DFT results

We ran DFT-r2SCAN on a 2D slab of Pb₂SeSO₆ (remark: doubtful: the cell and its end members may not have kept one structure) and found that its energy of mixing from PbSeO3 and PbSO3 as such sheets is 1.708 meV/atom.